Simulation summary

* monoclinic ZrO2 (space group P21/c), Si on Zr's site next to interstitial H, charge 0, spin 1/2, about C1 symmetry, nucleus: Zr with 7 O at 2.04 to 2.27 Å, 3.37 Å from the atom with the most spin: PBEsol on HSE06 geometries (remark: this charge is never the stable one; the isotropic part is numerically unsure by about 3 MHz; the isotropic part lacks core polarization) isotropic ⁹¹Zr HFCC -6.91 MHz